DFT results

## gaseous WSF4⁻, doublet, anion of: tetrafluorosulfidotungsten
ωB97X-D3(BJ) results
W–S distance: 2.131 Å
W–F distance (center to ligand): 1.921 Å
min ∠F-W-F: 83 deg
largest angle subtended at W by two F atoms: 141 deg
F–W–S angle: 110 deg

## gaseous WSF3, name: trifluorosulfidotungsten
ωB97X-D3(BJ) results
W–S distance: 2.098 Å
length of the shortest bond between central W and ligand F: 1.846 Å
longest W–F distance from the central atom to a ligand: 1.866 Å
min ∠F-W-F: 96 deg
largest angle subtended at W by two F atoms: 132 deg
narrowest F–W–S angle: 105 deg

## gaseous WS, name: tungsten monosulfide
ωB97X-D3(BJ) results
remark: a ground state's spin is unsure
W–S distance: 2.052 Å

## gaseous WSF2, name: difluorosulfidotungsten
ωB97X-D3(BJ) results
W–S distance: 2.075 Å
W–F distance (center to ligand): 1.833 Å
F-W-F bond angle: 131 deg
F–W–S angle: 115 deg